Formula, Space group, Case, Theory, Result
trigonal Cr₂Mn, "P3̄m1, #164", -, HISS, density of states within about 0.2 eV of the Fermi energy 0.631 states/eV per atom; ⟨v_F⟩ 5.604 10⁵ m/s
ScInW2O8, P-3m1, "neutral W vacancy, 36-atom cell", HSEsol+SOC, calculated largest gap near E_F 4.339 eV; calculated electronic gap between occupied and empty levels 4.339 eV